First-principles data

[LAK on r²SCAN geometries] InGaZnO4 (amorphous), Ga atom (bonded to 4 O; 3.98 Å from the defect) at interstitial H (charge +1; as a hydroxyl; nearest metals Zn at 2.3 Å, Zn at 2.6 Å, Zn at 2.6 Å, Zn at 2.7 Å and Ga at 2.8 Å) (remark: such values missed their lab check; a learned potential made the glass): quadrupole coupling C_Q of ⁷¹Ga = -29.0 MHz